{"formula": "M-YTaO₄", "xc": "DFT-PBE", "energy relative to the P-4m2 structure [meV/atom]": -224.4}